ZrTiInN(101̄0) slab (space group P3̄m1, no. 164), terminated by In (out of ZrTiIn), with ZrTi (out of ZrTiIn) and 2 N beneath by r²SCAN => E_vac − EF 3.8 eV
RuGa3 (space group P42/mnm), (001) surface, ending in half a plane of Ga over RuGa by r²SCAN => E_vac − EF 4.5 eV
Heusler Ru₂MnSi(111) slab (space group Fm3̄m, no. 225), Ru-terminated, with Mn beneath by r²SCAN => E_vac − EF 4.5 eV
TiW7 (space group P4/mmm), (001) surface, ending in TiW over 2 W by r²SCAN => E_vac − EF 3.8 eV
Zr₆FeAl₂(112̄0) slab (space group P6̄2m, no. 189), Zr-terminated, with 2 Zr beneath by r²SCAN => E_vac − EF 3.6 eV
MnBe₂(0001) slab (space group P6₃/mmc, no. 194), Mn-terminated, with Be beneath by r²SCAN => E_vac − EF 4.5 eV
Ca₅Rh₂(001) slab (space group C2/c, no. 15), terminated by half a plane of Ca, with Ca and CaRh beneath by r²SCAN => E_vac − EF 2.7 eV
TiS(101̄1) slab (space group P6₃/mmc, no. 194), Ti-terminated, with S beneath by r²SCAN => E_vac − EF 3.2 eV
NdIrSi(100) slab (space group P2₁3, no. 198), Si-terminated, with Nd beneath by r²SCAN => E_vac − EF 3.6 eV
Ti₃InN(110) slab (space group Cmmm, no. 65), Ti-terminated, with Ti and InN beneath by r²SCAN => E_vac − EF 3.9 eV
Sr₆Pd₂Au(0001) slab (space group P3̄1m, no. 162), terminated by half a plane of Au, with 3 Sr beneath by r²SCAN => E_vac − EF 2.9 eV
NbN(001) slab (space group I4₁md, no. 109), Nb-terminated, with N beneath by r²SCAN => E_vac − EF 5.2 eV; vs experiment: NbN (phase not stated): work function 3.92 eV
CaLa₃Au₂(011) slab (space group Pmc2₁, no. 26), Au-terminated, with La beneath by r²SCAN => E_vac − EF 2.9 eV
BiRhS (space group P213), (110) surface, ending in S over Rh by r²SCAN => E_vac − EF 4.9 eV
Ag₂CrO₂(0001) slab (space group P3̄m1, no. 164), Ag-terminated, with Ag beneath by r²SCAN => E_vac − EF 4.4 eV
tetragonal V₅Si₃(100) slab, V-terminated, with Si beneath by r²SCAN => E_vac − EF 3.6 eV
Mn₂VAl(111) slab (space group Fm3̄m, no. 225), terminated by half a plane of V, with Mn beneath by r²SCAN => E_vac − EF 3.4 eV
GdH2 (space group Fm-3m), (100) surface, ending in 2 H over Gd by r²SCAN => E_vac − EF 4.0 eV
Ba₃YMnS₆(101̄1) slab (space group R3̄c, no. 167), S-terminated, with Ba beneath by r²SCAN+rVV10 => E_vac − EF 4.2 eV
Nb₃Te(111) slab (space group Pm3̄n, no. 223), Te-terminated, with 3 Nb beneath by r²SCAN => E_vac − EF 3.8 eV
CuMg₆ZnO₈(101) slab (space group P4/mmm, no. 123), MgZnO₂-terminated, with Mg₂O₂ beneath by r²SCAN => E_vac − EF 4.0 eV
La₂Ga₂Te(101̄1) slab (space group R3̄m, no. 166), La-terminated, with Ga beneath by r²SCAN+rVV10 => E_vac − EF 2.6 eV
Co₆Sn₄B(0001) slab (space group P6₃/mmc, no. 194), terminated by 3 Co, with Sn beneath by r²SCAN => E_vac − EF 4.4 eV
CaMn₄Al₈(101) slab (space group I4/mmm, no. 139), CaMn₂Al₂-terminated, with Al beneath by r²SCAN => E_vac − EF 3.7 eV